Calculated properties

Task: estimate the HSE06@PBE result for a freestanding sheet of ordered GaTe0.5Se0.5 in P63mc, No. 186 (1 layer) (remark: doubtful).
Answer: E_vac − E_VBM 5.43 eV

Q: What does PBE0@PBE give for the Pb4SSe2Te(1 0 0) surface in C2/m, No. 12 (7.1 Å film)?
A: The E_vac − E_VBM is 5.83 eV.

Q: What does HSE06@PBE give for the Al4N3F3(1 0 0) surface in C2, No. 5 (4.1 Å film)?
A: The E_vac − E_VBM is 5.29 eV.

Q: What does PBEsol give for the (11-20) surface of 2H-ScCuO2 in P63/mmc (8.0 Å film)?
A: The E_vac − E_VBM is 4.22 eV.